Calculated properties

HfWSiC [Pmmm] by DFT (PBE) → density of states within about 0.2 eV of the Fermi energy 0.558 states/eV per atom, GH 64.22 GPa, aggregate Young's modulus Y (VRH) 171.6 GPa, Hill-averaged Poisson ratio 0.336, longitudinal sound speed in the polycrystalline material 4.757 km/s, vt (polycrystal) 2.362 km/s
Zr5CuPb3 [P63/mcm], -1% biaxial strain in the (10-10) plane by EAM (force field) → strain energy -2.748 meV per atom, mean in-plane stress σ∥ (positive = tensile) 0.842 GPa
GeCSe4 [Cc] by DFT (PBE) → average distance from the Se site to the atoms in its nearest-neighbour shell 2.139 Å
Ni8CN [P4/mmm], spins ferromagnetic by DFT (PBE) (remark: doubtful) → total magnetic moment per atom 0.25 μ_B/atom